Compound & Space group & Case & Functional & DOS within ~0.4 eV of E$_F$ [states/eV per atom] \\
\hline
Ti$_5$Sc$_3$N$_8$ & #166 & $\mathrm{O_{N}}$ (next to 3 Sc and 3 Ti), O doping level: 12.5% & HSE12s & 0.294 \\
Sc$_5$S$_7$ & #12 & neutral $\mathrm{v_{Sc}}$ (site 1 of 3), supercell of 36 atoms & HISS & 0.000 \\
AgKF$_3$ & #62 & - & r2SCAN+rVV10 & 0.290 \\
Al$_4$Ba$_2$Si$_3$Ge & #21 & - & r2SCAN-L & 0.322 \\